Simulation summary

formula  case  functional  remark  binding energy E_b of the gallium 2p3/2 level with respect to the vacuum level of the surface without adsorbates (calibrated to one measured line) [eV]
bare amorphous InGaZnO4  surface Ga atom (bonded to 4 O, and to O of the adsorbate; 2.2 Å below the adsorbate-free surface's top heavy atom) beside intact adsorbed RuO4, coverage 0.86 per nm²  HSE06 ΔSCF on r2SCAN+rVV10 geometries  its lab check passed, but had no case like this; one small patch, and a learned potential made the glass; its calibration, in a metal, may not carry over  1123.80